DFT results

amorphous SiO2 with 4.1 OH per nm², band of the C-C stretch of CH2 bonded to C and Si (mixed with the C-C stretch of CH3 bonded to C; rock of CH3 bonded to C; one mode per cell) at the reacting site before the step O-H* + O-Si(nPr)Cl2* → (O)2Si(nPr)Cl* + HCl (earlier: Si(nPr)Cl3 binds at O-H and loses Cl as HCl), 1.5 nm² cell; PBEsol (remark: not checked against measurements; one small patch, and a learned potential made the glass; rough, from few k-points); infrared intensity (per cell, summed over both in-plane directions) 26 km/mol
amorphous HfO2 with a surface OH density of 6.7 nm⁻², C atom (in C8H25HfN4; bonded to 3 H and N; one of 8 alike) of reacted Hf(NMe2)4 (turned into C8H25HfN4 (with H from the slab, on Hf and O)), coverage 0.84 per nm²; PBEsol ΔSCF on r2SCAN+rVV10 geometries (remark: not checked against measurements; one small patch, and a learned potential made the glass; other products may be lower); core-level C 1s binding-energy shift (relative to C bonded to 3 H and N in gaseous Hf(NMe2)4, a mean over 8 such atoms) -0.64 eV
Ni2Al3 (No. 164), freestanding [0001]-oriented nanowire, 0.42 nm in diameter,, 5 atoms per repeat, as Al3Ni2; r2SCAN (remark: magnetic here, unlike the bulk, perhaps spuriously; another spin state competes); density of states at the Fermi level 0.584 states/(eV atom)
the gas-phase abstraction Nb(CH3)3Cl2 + O → Nb(CH2)(CH3)2Cl2 + OH; ωB97X-D3(BJ); C-H distance (reacting bond in the first reactant) 1.10 Å; C-H Mayer bond order (reacting bond in the first reactant) 0.92; Hirshfeld charge on the Nb in the first reactant 0.79 e; Hirshfeld charge on the C at the reaction site in the first reactant -0.28 e